Simulation summary

Compound  Symmetry  System  Method  Result
MgZn4S5  P3m1  -  r²SCAN  average volume per atom 20.2 Å³/atom
Mn6Sb2S9  P-31m  -  PBEsol, on the structure from r2SCAN+rVV10, of the electrons alone, at long wavelengths  index of refraction (GGA-PBEsol) 4.179; birefringence at the GGA-PBEsol level 0.049
B3ON2F  Pmmn  -  the Bethe-Salpeter equation (on r2SCAN's bands)  BSE-calculated electron–hole binding energy of the lowest-lying spin-singlet exciton 1.540 eV; first bright exciton energy above S_1 37 meV; offset above S_1 of the lowest singlet exciton that is not optically dark 37 meV; total oscillator strength density of the lowest-lying bright exciton 10.41 per nm³; lowest bright exciton oscillator strength for optimally polarised light 31.2 per nm³; singlet–triplet energy gap ΔE_ST 156.9 meV
Hf2Zr2CuAu  P4/mmm  -  r²SCAN  formation energy -0.29 eV/atom
Zn2AuGaTe4  I-42m  -  HSE06  calculated E_gap 1.24 eV
Se11S  C2  -  strained cells' levels (r2SCAN, without spin-orbit coupling)  deformation potential constant for holes 2.1 eV
CsCl-type iron monosilicide  -  double counting: fixed, bands: r2scan, kelvin: 600  r2SCAN+DMFT at 600 K with a fixed double counting  relative change in resistivity for a tenfold reduction in the assumed scattering rate 87 %
BaLaSbTe  P4/mmm  temperature: 300  Boltzmann equation in PET-MAD, on a structure that the potential relaxed and DFT didn't  fractional contribution of the wave-like channel to κ_ph at T = 300 K from the BTE using a machine-learning potential (MLP) 2.66 %; fractional four-phonon scattering rate Γ_4/Γ_tot of heat-carrying phonons at 300 K from the Boltzmann transport equation (BTE) using an ML interatomic potential 23.4 %; Λ_50 at 300 K (phonon BTE, MLIP) 23.2 nm; 300 K lattice thermal conductivity (LTC) along a from the Peierls–Boltzmann equation using a machine-learned potential 5.29 W m-1 K-1; lattice thermal conductivity along the b axis at 300 K from the Boltzmann transport equation with a machine-learning potential 5.29 W m-1 K-1; phonon thermal conductivity along the c axis at 300 K from the BTE with an ML potential 3.73 W m-1 K-1
InSnAsSe  P3m1  -  r2SCAN+rVV10  modulus of rigidity 15 GPa; Young's modulus 38 GPa
Rb3Ca2VMo2O12  C2/c  -  r²SCAN  formation energy -2.59 eV/atom
MgZr2N3  P-3m1  -  r²SCAN  300 K resistivity of 8-nm-wide square nanowires calculated with the r²SCAN functional 62.2 micro-ohm cm
Ni2InAs  Pmmn  -  r²SCAN  average volume per atom 15.4 Å³/atom